First-principles data

When the aqueous [CeF4(OH)(H2O)2]⁻ ion (seven-coordinate pentagonal bipyramid, singlet spin state) is calculated with B3LYP-D4/C-PCM with no outer waters, the largest harmonic vibrational wave number ν̃ is 3846 cm⁻¹. We ran B3LYP-D4/C-PCM with no outer waters on the [TeO(C2O4)(OH)4]²⁻ anion in water (octahedral, singlet, ligand bound by 1 carboxyl O; ligand, in any protonation state: oxalate) and found that its largest harmonic vibrational wave number ν̃ is 3741 cm⁻¹. When aqueous [VO(C2H5O7P2)(OH)(H2O)2]²⁻ (distorted octahedral, doublet, ligand bound by 2 phosphoryl O, protonated at alcohol O and phosphoryl O; ligand, in any protonation state: 1-hydroxyethane-1,1-diphosphonate) is calculated with B3LYP-D4/C-PCM with no outer waters, the largest harmonic vibrational wave number ν̃ is 3823 cm⁻¹. When [Cu(C2H8N2)3]2+ (solvent: water) (octahedral, doublet, ligand bound by 6 amine N; ligand, in any protonation state: ethylenediamine) is calculated with B3LYP-D4/C-PCM with no outer waters, the largest harmonic vibrational wave number ν̃ is 3575 cm⁻¹. We ran B3LYP-D4/C-PCM with no outer waters on aqueous [PbBr(H2O)4]⁺ (roughly square pyramidal, singlet) and found that its largest harmonic vibrational wave number ν̃ is 3834 cm⁻¹. We ran B3LYP-D4/C-PCM with no outer waters on aqueous [B(C2H3O2)2(OH)(H2O)] (tetrahedral, singlet, ligand bound by 2 carboxyl O; ligand, in any protonation state: acetate) and found that its largest harmonic vibrational wave number ν̃ is 3756 cm⁻¹. When aqueous [GeF(OH)(H2O)2] (seesaw, singlet) is calculated with B3LYP-D4/C-PCM with no outer waters, the largest harmonic vibrational wave number ν̃ is 3824 cm⁻¹. We ran B3LYP-D4/C-PCM with no outer waters on [CeBr(H2O)8]³⁺(aq) (tricapped trigonal prismatic, singlet) and found that its largest harmonic vibrational wave number ν̃ is 3820 cm⁻¹. We ran B3LYP-D4/C-PCM with no outer waters on the aqueous [Sr(SO4)(OH)(H2O)5]⁻ ion (capped trigonal prismatic, singlet, ligand bound by 1 sulfuryl O; ligand, in any protonation state: sulfate) and found that its largest harmonic vibrational wave number ν̃ is 3848 cm⁻¹.